First-principles data

## Al₂ScB₆ [P6/mmm], V(B)× center, supercell size: 54 atoms
r2SCAN+D3(BJ) results
N(E) within ~0.4 eV of EF: 0.179 states/eV per atom

## ZrRu [Cmcm]
optPBE-vdW results
ΔEf: -0.55 eV atom⁻¹
observed: ZrRu (Pm-3m): formation enthalpy -150 kJ/mol (calorimetry)

## EuMg2Sb2 [P-3m1]
HISS results
N(E) within ~0.4 eV of EF: 0.001 states/eV per atom
maximum atom-resolved spin moment: 7.003 Bohr magnetons

## Zn₂SiO₅ [Cm], Al(Zn) center, sublattice concentration 1/8
DFT (r2SCAN) results
cell spin magnetic moment: 1 Bohr magnetons
maximum atom-resolved spin moment: 0.504 Bohr magnetons